orthorhombic Al₄Rh₃Cu (Pmmm) / GGA-PBEsol / cell volume per atom: 13 Å³/atom
rhombohedral CaSr₇P₄ (R3m) / PET-MAD-S 1.6 (machine-learned potential) / cell volume per atom: 41 Å³/atom
orthorhombic Hf₄ON (Cmmm) / r2SCAN meta-GGA / cell volume per atom: 15 Å³/atom
GaBiSe (P21/m) / r2SCAN+D3(BJ) / cell volume per atom: 30 Å³/atom
orthorhombic OsK₂O₂BrCl₃ (Fmm2) / r2SCAN meta-GGA / cell volume per atom: 25 Å³/atom
tetragonal AlInCu₂Au₂Ti₂ (P4̄m2) / r2SCAN meta-GGA / cell volume per atom: 16 Å³/atom
rhombohedral GaAuS₂ (R3̄m) / PET-OMAD-S (machine-learned potential) / cell volume per atom: 20 Å³/atom
Ca2PdPt3 (R-3m) / HSE06 hybrid DFT / cell volume per atom: 19 Å³/atom
tetragonal IrLa₂Ca₂ (P4/mmm) / r2SCAN+rVV10 / cell volume per atom: 37 Å³/atom
cubic PbIrNb (F4̄3m) / r2SCANh / cell volume per atom: 21 Å³/atom
CsZn2BO3Cl2 (R32), -1% biaxial strain in the (0001) plane / HSE06 hybrid DFT / cell volume per atom: 23 Å³/atom
rhombohedral Cu₃Rb₂KAs₂ (R3̄m) / r2SCAN+D3(BJ)-ATM / cell volume per atom: 26 Å³/atom
cubic VK₃Se₄ (I4̄3m) / rVV10 / cell volume per atom: 31 Å³/atom
monoclinic CuLi₅O₄ (C2/m), -0.5% (100) biaxial strain / MACE-MPA-0 (machine-learned potential) / cell volume per atom: 10 Å³/atom
AlNbO4 (P21212) / r2SCAN meta-GGA / cell volume per atom: 10 Å³/atom
orthorhombic SiHF₃ (Cmc2₁), 4.5 GPa / r2SCAN+D3(BJ) / cell volume per atom: 11 Å³/atom
Na2TiCrS4 (P2/m) / GGA-PBEsol (remark: doubtful) / cell volume per atom: 17 Å³/atom
orthorhombic TlLiBr₂ (Cmcm) / SevenNet-l3i5 (machine-learned potential) / cell volume per atom: 31 Å³/atom
tetragonal Sn₂CaS₃ (I4/mmm), uniaxial strain ε = +1% along [100] / GGA-PBEsol / cell volume per atom: 24 Å³/atom
tetragonal Al₄GaN₅ (I4̄), 10 GPa / PET-MAD-S 1.6 (machine-learned potential) / cell volume per atom: 10 Å³/atom
orthorhombic Hg₃Se₂Te (Imm2) / r2SCAN meta-GGA / cell volume per atom: 31 Å³/atom
orthorhombic Al₄NAs₃ (Amm2) / DFT-LDA / cell volume per atom: 19 Å³/atom
LaNiAl4Ge2 (R-3m), -2% biaxial strain in the (0001) plane / MACE-MPA-0 (machine-learned potential) / cell volume per atom: 19 Å³/atom
tetragonal NiCo₂W (I4/mmm) / HSE06 hybrid DFT / cell volume per atom: 11 Å³/atom